compound  space group  method  remark  result
hexagonal germanium carbide  P63/mmc, hexagonal  HSE06@PBE  -  calculated direct band gap 0.827 eV
cubic ordered Na1.5Li0.5O  Pn-3m, cubic  WC  doubtful  directional harmonic mean hole mass ⟨1/mh*⟩⁻¹ 4.046 mₑ